Q: What does transition-state theory on rev-vdW-DF2//r²SCAN+rVV10 (no better than guessing on published processes) give for the initial uptake of bis(tert-butylimido)bis(dimethylamido)molybdenum after the inhibitor (dimethylamino)trimethylsilane (100 Pa; a full layer wherever it stays) on bare W(110) versus amorphous Si3N4 with 4.3 NH2 and 4.3 NH per nm² (precursor at 10 Pa) (remark: this method missed its lab check on sticking probabilities; first steps on ideal surfaces, not a film's selectivity; one patch of a glass that a learned potential made; the slab has a lower form; this approach missed its lab check on selectivity; uptake on W(110) may be too low)?
A: The log10 of the uptake rate ratio of W(110) to Si3N4 at 150 °C is -23.8, the log10 of the uptake rate ratio of W(110) to Si3N4 at 250 °C is -19.5 and the log10 of the uptake rate ratio of W(110) to Si3N4 at 350 °C is -17.6.